{"formula": "trigonal MgScNi", "sg": "P31m", "xc": "DFT (PBEsol)", "average DOS within approximately ±0.4 eV of the Fermi level [states/eV per atom]": 0.833}
{"formula": "La2Pd4Al3Si", "sg": "P-4m2", "case": "neutral Pd vacancy (site 1 of 3), 30-atom cell", "xc": "DFT (PBEsol)", "average DOS within approximately ±0.4 eV of the Fermi level [states/eV per atom]": 0.600}
{"formula": "rhombohedral Co3GaAl3", "sg": "R-3m", "case": "point defect Pb_Ga, 1 of 4 replaced", "xc": "EV93", "average DOS within approximately ±0.4 eV of the Fermi level [states/eV per atom]": 0.502, "spin polarisation in the vicinity of the Fermi level [%]": 11.16, "total magnetic moment per cell [Bohr magnetons]": 3.549, "maximum site-projected spin moment [Bohr magnetons]": 0.411}
{"formula": "orthorhombic Zr6N2O", "sg": "Pnnm", "xc": "vdW-DF2", "average DOS within approximately ±0.4 eV of the Fermi level [states/eV per atom]": 0.721}
{"formula": "trigonal Pt7Cu2", "sg": "P-31m", "xc": "HSEsol", "average DOS within approximately ±0.4 eV of the Fermi level [states/eV per atom]": 0.667}
{"formula": "hexagonal Ba2Al", "sg": "P-62m", "case": "point defect Sn_Al (3-fold site), Sn doping level: 16.7%", "xc": "HSE06 hybrid DFT", "average DOS within approximately ±0.4 eV of the Fermi level [states/eV per atom]": 0.939}
{"formula": "trigonal Cu2Al3", "sg": "P-3m1", "xc": "DFT-LDA", "average DOS within approximately ±0.4 eV of the Fermi level [states/eV per atom]": 0.275}
{"formula": "tetragonal Ti2TaNbAl12", "sg": "P4/mmm", "case": "point defect Hg_Al (next to 8 Al and 4 Nb), Hg doping level: 2.08%", "xc": "BEEF-vdW", "average DOS within approximately ±0.4 eV of the Fermi level [states/eV per atom]": 0.337}